Calculated properties

gaseous Zr(NMe2)3(O2CH), name: tris(dimethylamido)(formato)zirconium / ωB97M-V//ωB97X-D3(BJ) (remark: the ion is at best metastable) / zirconium 4d content of the orbital containing the added electron in the relaxed negative ion: 88 % / carbon 2p content of the orbital containing the added electron in the relaxed negative ion: 6 % / RMS radius of the excess-electron orbital in the relaxed anion: 1.6 angstrom